First-principles data

When Al(C₂HO₄)(H₂O)₄²⁺ (aq) (octahedral, singlet, ligand bound by 2 carboxyl O, protonated at carboxyl O; ligand, in any protonation state: oxalate) is calculated with ωB97M-V/SMD//B3LYP-D4 with 12 explicit outer waters, the summed IAO partial charge of the outer waters is 0.85 e.